First-principles data

Crystal & Symmetry & System & Theory & Electronic DOS in a window of about ±0.4 eV centered on the Fermi energy [states/eV per atom] \\
\hline
O13Ta6 & C2/m, No. 12 & under biaxial strain of +2.4% in the (001) plane, other dimensions fixed & rSCAN & 0.301 \\